- YScAl2N4 in C2/m, neutral Y-on-Sc antisite, 32-atom cell: DSH theoretical widest DOS gap near the Fermi level EF 2.170 eV, theoretical energy of the lowest unoccupied state relative to the highest occupied state 2.170 eV
- Ba2Ag2AsSb in P-6m2, no. 187, neutral V_As center, 24 atoms/cell: LDA (remark: doubtful) total spin magnetic moment of the cell 0.426 μ_B, maximum spin magnetic moment on a single atom 0.015 μ_B